monoclinic hafnium dioxide in P2₁/c, no. 14, Li interstitial next to Hf-site Sc, charge +1, spin 1/2, about C1 symmetry, nucleus: O with 3 Hf at 2.04 to 2.16 Å, 2.73 Å from the atom with the most spin by HSE06 → ¹⁷O HFC principal value A_ii (lowest in magnitude) 0.11 MHz, intermediate-magnitude principal value of the ¹⁷O hyperfine tensor 0.26 MHz, largest-magnitude principal value of the ¹⁷O hyperfine tensor -31.1 MHz, core contribution to the ¹⁷O Fermi contact term 8.75 MHz
TiSi (titanium monosilicide) in Pnma, no. 62, freestanding (001) thin film (t = 1.75 nm), film of 28 atomic layers at 300 K, two Si/Ti surface layers, each 1.13 Å from the adjacent Si/Ti layer as cleaved, current flow parallel to [010], from atomic-sphere projection weights by r2SCAN → relative contribution of atomic layer 1 from the top (titanium) to the ballistic conductance 9.0 %, relative contribution of atomic layer 2 from the top (silicon) to the ballistic conductance 0.4 %, relative contribution of atomic layer 3 from the top (silicon) to the ballistic conductance 0.5 %, relative contribution of atomic layer 4 from the top (titanium) to the ballistic conductance 7.7 %, relative contribution of atomic layer 5 from the top (titanium) to the ballistic conductance 6.4 %, relative contribution of atomic layer 6 from the top (silicon) to the ballistic conductance 0.5 %
zinc-blende boron phosphide, As interstitial, charge state +1, free-carrier scattering neglected by HSE06 (partly with r²SCAN force constants) + T-matrix and Boltzmann transport (remark: the same calculation in r2SCAN missed its lab check on dopants that give free carriers; from a small supercell, whose images affect the defect strongly) → concentration of defects at which the phonon thermal conductivity at 300 K falls by 10% 8.7e+17 cm⁻³, concentration of defects at which the phonon thermal conductivity at 300 K falls by 50% 1.7e+19 cm⁻³
diamond cubic Si in Fd-3m, Au on Si's site next to Se on Si's site, charge 0, spin 1/2, about Cs symmetry, nucleus: Si with 4 Si at 2.36 to 2.37 Å, 5.9 Å from the atom with the most spin, mean of 2 alike by HSE06 (remark: sensitive to the k-mesh; the isotropic part lacks core polarization) → ²⁹Si HFC A_xx (principal value of smallest magnitude) -26.7 MHz, median-magnitude eigenvalue of A(²⁹Si) -27.6 MHz, ²⁹Si HF tensor principal value A_ii (largest in magnitude) -40.4 MHz
amorphous SiO₂ sandwiched between W(110) electrodes with 1.8 additional O atoms/nm², W atom (bonded to 1 O at 2.16 Å, 1 Si at 2.61 Å and 8 W at 2.65 to 3.25 Å; 2.0 Å from the defect's centre; in the electrode's outer plane) at an O vacancy (1.7 Å into the amorphous SiO2 from the electrode's outer plane) in a stack by r²SCAN ΔSCF (remark: atoms' shifts narrowly missed their lab check; one small model of the interface; the stack has a lower, rebuilt form) → W 4f7/2 BE (vs. E_F, calibrated to one measured line) 30.99 eV, W 4f binding energy shift with respect to the average peak position within the electrode without the defect -0.11 eV
product complex of the gas-phase protolysis Mo(CH2CHCH2)Cp(CO)2 + HBr → MoCpBr(CO)2 + CH3CHCH2, spin-zero state by PW6B95-D3(BJ)//ωB97X-D3(BJ) (remark: not checked against measurements) → enthalpy relative to the separated reactants at 298 K -86.3 kJ/mol
thallium-doped 3C-SiC (F-43m) with [Tl_C] = 7.6×10²⁰ cm⁻³ (1.56% of that sublattice), periodic neutral impurities, r2SCAN lattice of the undoped host, spin-orbit coupling neglected by r2SCAN (remark: not checked against measurements; its carriers are neither clearly free nor bound) → root-mean-square matrix element for electron scattering by dopants, multiplied by the cell volume, at wavevector transfer 1.44 Å⁻¹ and 0.00 eV from the band edge 130 eV Å³
MoOBr₃* → MoOBr₂* + Br* on the Si-terminated Mo₅Si₃(110) surface by harmonic transition-state theory on RPBE//rev-vdW-DF2 (remark: the barrier may be too low, as DFT didn't follow the whole path) → log10 of the forward rate coefficient in s⁻¹ at 200 °C 10.1, log10 of the forward rate coefficient in s⁻¹ at 300 °C 10.6, log10 of the forward rate coefficient in s⁻¹ at 400 °C 10.8, log10(k_rev/s⁻¹) at 300 °C, per site at unit coverages 4.5
ordered Mg₀.₅Zn₀.₅Se in P4̄m2, no. 115, Mg-site Ta, ordered alloy, chemical potentials referenced to the elemental phases by HSE06 (remark: a hybrid suits this metal reservoir poorly; not checked against measurements) → defect formation energy E^f for a mid-gap Fermi level 3.16 eV, lowest-formation-energy charge state at midgap 1 e, formation energy in the +3 charge state with the Fermi level at the valence band maximum -0.13 eV, formation energy in the +2 charge state with the Fermi level at the valence band maximum 0.42 eV, formation energy in the +1 charge state with the Fermi level at the valence band maximum 1.69 eV, formation energy in the 0 charge state with the Fermi level at the valence band maximum 4.48 eV
R3m InGaZnO₄ with 11.1% of the Zn atoms replaced by P (1.4×10²¹ cm⁻³), Ga and Zn in separate layers, periodic neutral dopants, undoped r2SCAN lattice, site symmetry m by r2SCAN (remark: not checked against measurements; the host is distorted throughout the cell; another form is close in energy, and other methods may prefer it) → direction-averaged linear strain of the lattice at zero stress 0.321 %, c-axis lattice strain upon cell relaxation 0.527 %, lattice strain perpendicular to the c axis upon cell relaxation 0.218 %, doping-induced linear strain coefficient β (ε = βN) 2.36 Å3, calculated lattice-strain component of ΔE_g upon doping -0.042 eV
IrCl₃ on the Si-terminated IrSi(011) surface (axes b < a < c) with a precoverage of 8.3 I per nm², slab area 1.57 × 10⁻¹⁴ cm² per cell by RPBE//rev-vdW-DF2 (remark: the same calculation in rev-vdW-DF2 missed its lab check on clean surfaces; the layer rearranges into a higher form than its reference, and a lower one may exist; it may split as it lands; a bond is so stretched that an adsorbate may be little more than its pieces; an adsorbed state may be short-lived; the clean surface was searched harder than the layer) → adsorption energy penalty vs. the clean surface (positive = weaker binding) 3.24 eV
GeSe in non-crystalline form, reaction Ge-Ge + H2 → Ge-H + H-Ge of one molecule with one Ge-Ge bond, reaction at one typical bond 2.72 Å long, with 2 Se and 1 Ge around the attacked germanium and 2 Se and 2 Ge around the outgoing one, whose remaining bonds lie 114°, 115° and 127° from the reacting bond by transition-state theory on r²SCAN+rVV10 (remark: not checked against measurements; a learned potential made the glass; no tunnelling or back reaction) → log10 of the pre-exponential factor in s⁻¹ at 900 °C, including the zero-point contribution 11.7
MFM capacitor at 0 V (ferroelectric: Pca21 Hf₀.₅Zr₀.₅O₂ (111), both electrodes: Ir (111)), monodomain ordered-alloy ferroelectric 10 cation layers thick, fcc Ir constrained to its in-plane lattice, abrupt interfaces, polarization with respect to Fm-3m fluorite by PBEsol with a finer k-mesh on r²SCAN+rVV10 geometries (remark: the same calculation in HSE06 missed its lab check) → φ_Bn at the interface where P points from the electrode into the film 1.86 eV, electron barrier height for polarization directed toward the interface 1.99 eV, hole Schottky barrier height with polarization pointing away from the interface 2.16 eV, p-type Schottky barrier with polarisation pointing towards the interface 2.02 eV
low quartz (silicon dioxide), H interstitial next to Si-site C, overall spin moment 0 μB when the defect charge is +1, 1 μB when it is 0, metastable arrangement when it is +1 by HSE06 (remark: it has rearranged away from the named sites; one charge is never the lowest (negative U); other motions may carry the capture; one vibration describes it poorly; such barriers missed their lab check, and real ones can be far lower) → activation barrier for capture of an electron at charge +1, Marcus model 0.02 eV
heavily cadmium-doped SiGe (F-43m, 1.5×10²¹ dopant atoms/cm³ on 6.25% of the silicon sites), periodically doped ordered alloy, neutral impurities, r2SCAN cell parameters from before doping, excluding SOC by r2SCAN (remark: not checked against measurements) → hole–dopant scattering potential (rms matrix element × cell volume) for states 0.80 Å⁻¹ apart and 0.36 eV from the band edge 220 eV Å³
o-Hf₀.₅Zr₀.₅O₂(100) on a-SiO₂, Zr atom (bonded to 6 O at 1.99 to 2.79 Å and 1 Cl at 2.50 Å; bonded to the added Cl; 1.5 Å into the orthorhombic Hf0.5Zr0.5O2 from the interface) at an O vacancy with added Cl (charge +1; 0.1 Å into the amorphous SiO2 from the interface) in a stack by r²SCAN ΔSCF on HSE06 geometries (remark: atoms' shifts narrowly missed their lab check; one small model of the interface; the alloy is an ordered stand-in) → Zr 3d core-level shift relative to the same atom in the defect-free structure 0.06 eV